First-principles data

- manganese tin sulfide (MnSn₂S₃) (space group Pnma): r2SCAN+rVV10 shifted to the HSE06 gap computed onset above band gap 0.42 eV, onset of direct absorption at 10 per μm 2.08 eV, direct absorption at 589 nm 11 per μm, efficiency of an ideal solar cell 0.5 μm thick by direct absorption 23.6 %
- potassium tantalum vanadium oxide (K₂TaVO₆) (space group P4mm): r2SCAN shifted to the HSE06 gap computed onset above band gap 0.93 eV, onset of direct absorption at 10 per μm 3.03 eV, direct absorption at 589 nm 0.0088 per μm, efficiency of an ideal solar cell 0.5 μm thick by direct absorption 5.2 %
- CsMgSbS₃ (space group P2₁/m): r2SCAN+rVV10 shifted to the HSE06 gap computed onset above band gap 0.31 eV, onset of direct absorption at 10 per μm 3.16 eV, direct absorption at 589 nm 0.00 per μm, efficiency of an ideal solar cell 0.5 μm thick by direct absorption 8.7 %
- strontium calcium zinc phosphide (SrCaZnP₂) (space group Cmc2₁): r2SCAN shifted to the HSE06 gap computed onset above band gap 0.33 eV, onset of direct absorption at 10 per μm 2.76 eV, direct absorption at 589 nm 2.4 per μm, efficiency of an ideal solar cell 0.5 μm thick by direct absorption 19.2 %